Simulation summary

DFT (r2SCAN) gives Zn2TeSe (I-42d) a formation enthalpy of -0.69 eV per atom.
HSE06+D3 predicts that SiAs4Se8 (F-43m) has a formation enthalpy of -0.16 eV per atom.
hybrid DFT (HSE06) gives InBiSeS2 (Pnma) a formation enthalpy of -0.51 eV per atom.
DFT (r2SCAN) gives Ca2Ga2O5 (Ima2) a formation enthalpy of -2.63 eV per atom.
hybrid DFT (HSE06) gives CdAlSbS (I212121) a formation enthalpy of -0.53 eV per atom.
optB86b-vdW gives AsTeSe2 (P1) a formation enthalpy of 0.01 eV per atom.
DFT (r2SCAN) gives Ba6Al2O10 (I4/m) a formation enthalpy of -2.84 eV per atom.
DFT (r2SCAN) gives InTa3 (P4/mmm) a formation enthalpy of 0.00 eV per atom.
r2SCAN+rVV10 gives BeLiBO3 (P-1) a formation enthalpy of -2.72 eV per atom.
r2SCANh gives LiCu11P4O16 (Cm) a formation enthalpy of -1.42 eV per atom.
r2SCAN+rVV10 gives YSb3Te6 (R3m) a formation enthalpy of -0.50 eV per atom.
DFT (r2SCAN) gives In4LaBa3 (P4/mmm) a formation enthalpy of -0.55 eV per atom.